First-principles data

compound	symmetry	functional	shear modulus (Hill average) [GPa]	Young's modulus (Hill average) [GPa]	elastic constant C11 [GPa]	elastic constant C12 [GPa]	elastic constant C13 [GPa]	elastic constant C33 [GPa]
trigonal PdNiBi<sub>2</sub>	P-3m1, #164	MACE-MPA-0 (machine-learned potential)	30.21	80.48	116.7	69.09	58.11	114.9